Calculated properties

Crystal; Space group; Method; Result
Ca4PtCu3; Pmm2; DFT (r2SCAN); "mean Bader basin volume V_Bader of Ca 15.6 Å3; mean Bader basin volume V_Bader of Pt 35.8 Å3; mean Bader basin volume V_Bader of Cu 29.6 Å3"
V3Se4S2; P-6m2; r2SCAN+rVV10; "mean Bader basin volume V_Bader of V 9.5 Å3; mean Bader basin volume V_Bader of Se 26.4 Å3; mean Bader basin volume V_Bader of S 23.4 Å3"
RbAsTe2; P1; r2SCAN+rVV10; "mean Bader basin volume V_Bader of Rb 32.3 Å3; mean Bader basin volume V_Bader of As 23.3 Å3; mean Bader basin volume V_Bader of Te 46.8 Å3"
W2TeSe3; P3m1; r2SCAN+rVV10; "mean Bader basin volume V_Bader of W 14.9 Å3; mean Bader basin volume V_Bader of Te 27.8 Å3; mean Bader basin volume V_Bader of Se 24.5 Å3"
YMgPd2; Fm-3m; DFT (r2SCAN); "mean Bader basin volume V_Bader of Y 14.4 Å3; mean Bader basin volume V_Bader of Mg 6.4 Å3; mean Bader basin volume V_Bader of Pd 27.5 Å3"
C18H36B20Cu2; P-1; r2SCAN+rVV10; "mean Bader basin volume V_Bader of Cu 15.6 Å3; mean Bader basin volume V_Bader of B 5.9 Å3; mean Bader basin volume V_Bader of C 10.6 Å3; mean Bader basin volume V_Bader of H 9.2 Å3"
ZnGa3Al4; Pmna; DFT (r2SCAN); "mean Bader basin volume V_Bader of Zn 15.9 Å3; mean Bader basin volume V_Bader of Ga 18.5 Å3; mean Bader basin volume V_Bader of Al 14.6 Å3"
Sr2PdIn; R3m; r2SCAN+rVV10; "mean Bader basin volume V_Bader of Sr 35.0 Å3; mean Bader basin volume V_Bader of Pd 35.5 Å3; mean Bader basin volume V_Bader of In 40.6 Å3"
Nb2RhIr5; Pbam; DFT (r2SCAN); "mean Bader basin volume V_Bader of Nb 11.1 Å3; mean Bader basin volume V_Bader of Rh 14.4 Å3; mean Bader basin volume V_Bader of Ir 16.3 Å3"
C11H18F3NO3; P2_1/m; r2SCAN+rVV10; "mean Bader basin volume V_Bader of C 7.4 Å3; mean Bader basin volume V_Bader of H 5.9 Å3; mean Bader basin volume V_Bader of O 17.8 Å3; mean Bader basin volume V_Bader of N 9.5 Å3; mean Bader basin volume V_Bader of F 15.5 Å3"
LiCu3MnS4; P-43m; DFT (r2SCAN); "mean Bader basin volume V_Bader of Li 3.8 Å3; mean Bader basin volume V_Bader of Cu 13.5 Å3; mean Bader basin volume V_Bader of Mn 10.3 Å3; mean Bader basin volume V_Bader of S 26.4 Å3"
HfTa3N6; P2_1/m; DFT (r2SCAN); "mean Bader basin volume V_Bader of Hf 10.3 Å3; mean Bader basin volume V_Bader of Ta 9.8 Å3; mean Bader basin volume V_Bader of N 11.5 Å3"
K2Na4Fe2O5; P42/mnm; r2SCAN+U; "mean Bader basin volume V_Bader of K 20.8 Å3; mean Bader basin volume V_Bader of Na 9.1 Å3; mean Bader basin volume V_Bader of Fe 16.7 Å3; mean Bader basin volume V_Bader of O 19.7 Å3"
BiMgSc2O6; R3; DFT (r2SCAN); "mean Bader basin volume V_Bader of Bi 15.7 Å3; mean Bader basin volume V_Bader of Mg 5.0 Å3; mean Bader basin volume V_Bader of Sc 8.5 Å3; mean Bader basin volume V_Bader of O 14.2 Å3"
GeS; P3m1; r2SCAN+rVV10; "mean Bader basin volume V_Bader of Ge 21.6 Å3; mean Bader basin volume V_Bader of S 25.9 Å3"
Nd2AuP2O; C2/m; DFT (r2SCAN); "mean Bader basin volume V_Bader of Nd 18.3 Å3; mean Bader basin volume V_Bader of Au 24.0 Å3; mean Bader basin volume V_Bader of P 23.4 Å3; mean Bader basin volume V_Bader of O 13.7 Å3"
Pb2HgO2Cl2; C2/m; r2SCAN+rVV10; "mean Bader basin volume V_Bader of Pb 23.1 Å3; mean Bader basin volume V_Bader of Hg 20.6 Å3; mean Bader basin volume V_Bader of O 13.3 Å3; mean Bader basin volume V_Bader of Cl 28.6 Å3"
Hf4Ti3Nb; Pmm2; DFT (r2SCAN); "mean Bader basin volume V_Bader of Hf 20.5 Å3; mean Bader basin volume V_Bader of Ti 17.2 Å3; mean Bader basin volume V_Bader of Nb 25.6 Å3"
Na3LaMn3O3(AsO4)3; P6_3/m; r2SCAN+U; "mean Bader basin volume V_Bader of Na 9.5 Å3; mean Bader basin volume V_Bader of La 17.8 Å3; mean Bader basin volume V_Bader of Mn 7.8 Å3; mean Bader basin volume V_Bader of As 7.7 Å3; mean Bader basin volume V_Bader of O 15.4 Å3"
CsGaI4; I-4; r2SCAN+rVV10; "mean Bader basin volume V_Bader of Cs 41.9 Å3; mean Bader basin volume V_Bader of Ga 15.2 Å3; mean Bader basin volume V_Bader of I 50.5 Å3"
BaYFe4O7; C2; r2SCAN+U; "mean Bader basin volume V_Bader of Ba 24.2 Å3; mean Bader basin volume V_Bader of Y 12.4 Å3; mean Bader basin volume V_Bader of Fe 10.7 Å3; mean Bader basin volume V_Bader of O 14.3 Å3"
YICl2; C2/m; r2SCAN+rVV10; "mean Bader basin volume V_Bader of Y 14.5 Å3; mean Bader basin volume V_Bader of I 52.2 Å3; mean Bader basin volume V_Bader of Cl 34.1 Å3"
ZrRuSn; P-62m; DFT (r2SCAN); "mean Bader basin volume V_Bader of Zr 14.2 Å3; mean Bader basin volume V_Bader of Ru 21.6 Å3; mean Bader basin volume V_Bader of Sn 20.4 Å3"
Ba2Pd3AgGa4; P-4m2; DFT (r2SCAN); "mean Bader basin volume V_Bader of Ba 25.3 Å3; mean Bader basin volume V_Bader of Pd 24.0 Å3; mean Bader basin volume V_Bader of Ag 21.8 Å3; mean Bader basin volume V_Bader of Ga 18.3 Å3"
ScTa4B6; Cmmm; DFT (r2SCAN); "mean Bader basin volume V_Bader of Sc 8.7 Å3; mean Bader basin volume V_Bader of Ta 13.1 Å3; mean Bader basin volume V_Bader of B 9.7 Å3"
CaYAuSe3; Pnma; DFT (r2SCAN); "mean Bader basin volume V_Bader of Ca 14.4 Å3; mean Bader basin volume V_Bader of Y 14.8 Å3; mean Bader basin volume V_Bader of Au 22.3 Å3; mean Bader basin volume V_Bader of Se 32.2 Å3"
C2H6N3O4PS; Cc; r2SCAN+rVV10; "mean Bader basin volume V_Bader of C 9.1 Å3; mean Bader basin volume V_Bader of H 2.4 Å3; mean Bader basin volume V_Bader of P 2.9 Å3; mean Bader basin volume V_Bader of O 17.0 Å3; mean Bader basin volume V_Bader of N 15.2 Å3; mean Bader basin volume V_Bader of S 25.0 Å3"
Ca3Sn4Te8; C2/m; r2SCAN+rVV10; "mean Bader basin volume V_Bader of Ca 14.7 Å3; mean Bader basin volume V_Bader of Sn 24.5 Å3; mean Bader basin volume V_Bader of Te 44.2 Å3"
CuNiPt2O6; Cmmm; r2SCAN+U; "mean Bader basin volume V_Bader of Cu 9.4 Å3; mean Bader basin volume V_Bader of Ni 10.8 Å3; mean Bader basin volume V_Bader of Pt 12.7 Å3; mean Bader basin volume V_Bader of O 10.0 Å3"
LaMo6Te8; R-3; r2SCAN+rVV10; "mean Bader basin volume V_Bader of La 23.3 Å3; mean Bader basin volume V_Bader of Mo 15.5 Å3; mean Bader basin volume V_Bader of Te 32.6 Å3"
Ba3PtGa2; C2/c; DFT (r2SCAN); "mean Bader basin volume V_Bader of Ba 32.4 Å3; mean Bader basin volume V_Bader of Pt 37.0 Å3; mean Bader basin volume V_Bader of Ga 32.8 Å3"
Rb10Au4Se; R-3m; DFT (r2SCAN); "mean Bader basin volume V_Bader of Rb 36.3 Å3; mean Bader basin volume V_Bader of Au 65.4 Å3; mean Bader basin volume V_Bader of Se 57.8 Å3"